CoAuIn3 [P3m1]
functional: DFT (LDA)
enthalpy of formation: -0.11 eV/atom